compound & space group & system & functional & remark & result \\
\hline
BaHfP2 & R-3m & at 1.5 GPa & GGA-PBEsol & - & DOS near E$_{F}$ (about ±0.2 eV) 0.192 states/eV per atom; average v$_{F}$ 5.707 10⁵ m/s \\
body-centered cubic ruthenium & - & - & revPBE+SOC & - & DOS near E$_{F}$ (about ±0.2 eV) 1.922 states/eV per atom; average v$_{F}$ 3.643 10⁵ m/s \\
Ta2HfC3 & Immm & - & GGA-PBEsol & - & DOS near E$_{F}$ (about ±0.2 eV) 0.278 states/eV per atom \\
Sr$_{2}$TaSnO$_{6}$ & P4/mmm & at p = 5 GPa & LDA & - & DOS near E$_{F}$ (about ±0.2 eV) 0.392 states/eV per atom \\
IrCoNiAl$_{3}$ & P4mm & keeping the IrPtNiAl$_{3}$ lattice & LDA (VWN) & - & DOS near E$_{F}$ (about ±0.2 eV) 0.528 states/eV per atom; largest on-site spin moment 0.000 μB \\
L12 LaPd3 & Pm-3m & -1% biaxial strain in the (001) plane & GGA-PBEsol & doubtful & DOS near E$_{F}$ (about ±0.2 eV) 0.240 states/eV per atom \\
TiVMoN$_{3}$ & P3m1 & at p = 4 GPa & GGA-PBEsol & - & DOS near E$_{F}$ (about ±0.2 eV) 0.495 states/eV per atom \\
HfNbC$_{2}$ & P4/mmm & +3% (001) biaxial strain & LDA & - & DOS near E$_{F}$ (about ±0.2 eV) 0.307 states/eV per atom; average v$_{F}$ 6.981 10⁵ m/s \\
ZrNiSi$_{2}$ & Pmn2$_{1}$ & -0.75% (100) biaxial strain & GGA-PBEsol & - & DOS near E$_{F}$ (about ±0.2 eV) 0.281 states/eV per atom; strain energy per atom 1.241 meV per atom; half-trace of the in-plane stress tensor (compression negative) -1.933 GPa \\
VPtNi & Imm2 & -1.2% (010) biaxial strain & GGA-PBEsol & - & DOS near E$_{F}$ (about ±0.2 eV) 0.807 states/eV per atom; average v$_{F}$ 3.675 10⁵ m/s \\
NbNiAl$_{2}$ & Fm$\bar{3}$m & at p = 4.5 GPa & RPBE & - & DOS near E$_{F}$ (about ±0.2 eV) 1.034 states/eV per atom; average v$_{F}$ 2.744 10⁵ m/s \\
NiCuZn$_{2}$ & Pmmm & -1.2% (010) biaxial strain & GGA-PBEsol & - & DOS near E$_{F}$ (about ±0.2 eV) 0.420 states/eV per atom; average v$_{F}$ 6.418 10⁵ m/s \\
FeN (iron mononitride) & P6$_{3}$/mmc & - & LDA & - & DOS near E$_{F}$ (about ±0.2 eV) 0.617 states/eV per atom; average v$_{F}$ 3.457 10⁵ m/s; spin polarisation of the electronic states near the Fermi level -42.39 %; largest on-site spin moment 1.530 μB \\
TaWCN & R3m & +3% [0001] uniaxial strain, lateral dimensions fixed & GGA-PBEsol & - & DOS near E$_{F}$ (about ±0.2 eV) 0.304 states/eV per atom; average v$_{F}$ 6.708 10⁵ m/s; strain energy per atom 12.10 meV per atom; uniaxial tensile stress (negative in compression) 11.90 GPa \\
ZrPtSe$_{4}$ & P$\bar{3}$m1 & -0.8% (0001) biaxial strain & GFN1-xTB (tight binding) & doubtful: it relaxed to a cell whose proportions differ from the given one's by over 8% & DOS near E$_{F}$ (about ±0.2 eV) 0.354 states/eV per atom; strain energy per atom 0.809 meV per atom; half-trace of the in-plane stress tensor (compression negative) -0.895 GPa \\
Co$_{4}$BC & I422 & - & LDA & - & DOS near E$_{F}$ (about ±0.2 eV) 1.187 states/eV per atom; spin polarisation of the electronic states near the Fermi level -47.68 %; largest on-site spin moment 0.787 μB \\
VTaGe$_{2}$ & R$\bar{3}$m & keeping the VTaSi$_{2}$ lattice & GGA-PBE & - & DOS near E$_{F}$ (about ±0.2 eV) 0.841 states/eV per atom; average v$_{F}$ 3.097 10⁵ m/s \\
A15 V$_{3}$Sb & Pm$\bar{3}$n & - & MS2 & - & DOS near E$_{F}$ (about ±0.2 eV) 0.483 states/eV per atom \\
Ga$_{2}$NP & P3m1 & at p = 2.5 GPa & GGA-PBE & - & DOS near E$_{F}$ (about ±0.2 eV) 0.078 states/eV per atom \\
TiMoCN & P3m1 & - & LDA & - & DOS near E$_{F}$ (about ±0.2 eV) 0.886 states/eV per atom; average v$_{F}$ 2.594 10⁵ m/s \\
Fe$_{2}$Co$_{3}$Ni$_{3}$ & P$\bar{4}$m2 & +2.25% (001) biaxial strain & GGA-PBEsol & - & DOS near E$_{F}$ (about ±0.2 eV) 0.746 states/eV per atom; spin polarisation of the electronic states near the Fermi level -49.49 %; largest on-site spin moment 2.714 μB; strain energy per atom 7.895 meV per atom; half-trace of the in-plane stress tensor (compression negative) 5.168 GPa \\
rock-salt zinc telluride & Fm$\bar{3}$m & - & GGA-PBE & - & DOS near E$_{F}$ (about ±0.2 eV) 0.489 states/eV per atom; average v$_{F}$ 6.497 10⁵ m/s \\
AuCuSn$_{8}$ & C222 & +4.5% [100]/[001] shear strain & GGA-PBEsol & - & DOS near E$_{F}$ (about ±0.2 eV) 0.456 states/eV per atom; strain energy per atom 6.143 meV per atom; shearing stress (τ) 1.709 GPa \\
VNbSe$_{4}$ & Cmmm & - & r²SCAN & - & DOS near E$_{F}$ (about ±0.2 eV) 0.522 states/eV per atom; spin polarisation of the electronic states near the Fermi level 55.24 %; largest on-site spin moment 1.527 μB \\
PdNiAu2Sn4 & P-3m1 & -1.2% biaxial strain in the (0001) plane & GGA-PBE & - & DOS near E$_{F}$ (about ±0.2 eV) 0.370 states/eV per atom \\
TaMoSe$_{2}$Te$_{2}$ & P3m1 & - & optB88-vdW & - & DOS near E$_{F}$ (about ±0.2 eV) 0.508 states/eV per atom \\
K$_{2}$OsBr$_{6}$ (potassium hexabromoosmate) & Fm$\bar{3}$m & uniaxial [001] strain of +2% & RPBE & - & DOS near E$_{F}$ (about ±0.2 eV) 0.535 states/eV per atom; spin polarisation of the electronic states near the Fermi level -98.81 %; largest on-site spin moment 1.315 μB \\
TaNbS$_{2}$Te$_{2}$ & P$\bar{6}$m2 & -1.5% (0001) biaxial strain & r²SCAN+rVV10 & - & DOS near E$_{F}$ (about ±0.2 eV) 0.887 states/eV per atom \\
Ru$_{3}$Ir & Pmm2 & biaxially strained by +4.5% in the (001) plane, cell otherwise fixed & GGA-PBEsol & - & DOS near E$_{F}$ (about ±0.2 eV) 0.998 states/eV per atom \\
CuSbCl$_{2}$I$_{2}$ & P3m1 & at p = 3 GPa & PBE+D3(BJ) & - & DOS near E$_{F}$ (about ±0.2 eV) 0.570 states/eV per atom \\
Ni$_{3}$HgC & Pm$\bar{3}$m & - & LAK & - & DOS near E$_{F}$ (about ±0.2 eV) 0.796 states/eV per atom \\
Sn$_{3}$Ge$_{5}$ & Pm & - & r²SCAN & - & DOS near E$_{F}$ (about ±0.2 eV) 0.084 states/eV per atom \\